Simulation summary

We ran rev-vdW-DF2 on CdIn2GeSb2As2 in Fmm2, #42 (remark: doubtful: it includes the strain energy of another functional's geometry) and found that its energy relative to the composition-weighted average of CdIn2GeAs4 and CdIn2GeSb4 in their I-42m forms is 19.93 meV atom⁻¹.